When a neutral missing Na atom in monoclinic NaSO2Br (space group P2_1/m) (simulation box of 30 atoms) is calculated with GGA-PBEsol, the mean radial shift ⟨Δr⟩ of the defect's first neighbours (negative if inward) is 0.089 Å and the greatest distance moved by any host atom is 0.236 Å.

When a neutral missing Zr atom in rhombohedral Zr3TiIn3Se8 (space group R-3m) (simulation box of 30 atoms) is calculated with GGA-PBEsol, the mean radial shift ⟨Δr⟩ of the defect's first neighbours (negative if inward) is -0.135 Å and the greatest distance moved by any host atom is 0.637 Å.

We ran HSE06 hybrid DFT on a neutral Cs-on-K antisite in CsKIn2I4 (space group P2/m) (32-atom cell) and found that its mean radial shift ⟨Δr⟩ of the defect's first neighbours (negative if inward) is 0.172 Å and its greatest distance moved by any host atom is 0.192 Å.

We ran r2SCAN meta-GGA on a neutral Cl vacancy in rock-salt KCl (space group Fm-3m) (32-atom cell) and found that its mean radial shift ⟨Δr⟩ of the defect's first neighbours (negative if inward) is 0.017 Å and its greatest distance moved by any host atom is 0.017 Å.